compound & case & theory & remark & thermochemical onset at 0 K [eV] \\
\hline
the gas-phase dissociative electron attachment e⁻ + Si(OMe)3(O2CH) → Si(OMe)2(O2CH)⁻ (rearranged) + OCH3 & - & B2GP-PLYP-D3(BJ)//ωB97X-D3(BJ) & not checked against measurements & 3.35 \\
gas-phase ion-pair formation e⁻ + iPr-amd → (CH3)2CHNC(CH3)NC(CH3)2⁺ + H⁻ + e⁻ & parent molecule: the neutral radical of the N,N'-diisopropylacetamidinato ligand & ωB97M-V//ωB97X-D3(BJ) & not checked against measurements & 8.40 \\
dissociative electron attachment to gas-phase CF$_{3}$CH$_{2}$CHF$_{2}$ producing CF$_{3}$CH$_{2}$⁻ and CHF$_{2}$ & parent molecule: 1,1,1,3,3-pentafluoropropane & CCSD(T)//ωB97X-D3(BJ) & not checked against measurements & 2.65 \\
reaction TeH(SiH$_{3}$)(g) + e⁻ → Te(SiH$_{3}$)⁺(g) + H(g) + 2e⁻ & - & CCSD(T)//ωB97X-D3(BJ) & not checked against measurements & 11.21 \\
O⁻ + NbBr⁺ ion-pair channel of gas-phase NbOBr under electron impact & - & PBE0-D3(BJ)//ωB97X-D3(BJ) & not checked against measurements & 13.10 \\
dissociative ionization of gaseous CHFCl$_{2}$ into CHCl$_{2}$ + F⁺ + 2 e⁻ by electron impact & - & r²SCAN-D4//ωB97X-D3(BJ) & - & 22.00 \\
the gas-phase dissociative electron attachment e⁻ + SO2Br → SOBr + O⁻ & - & PBE0-D3(BJ)//ωB97X-D3(BJ) & not checked against measurements & 2.34 \\
gas-phase dissociative electron attachment e⁻ + GaMe(OSiMe3) → Ga(OSiMe3) + CH3⁻ & - & B2GP-PLYP-D3(BJ)//ωB97X-D3(BJ) & not checked against measurements & 0.81 \\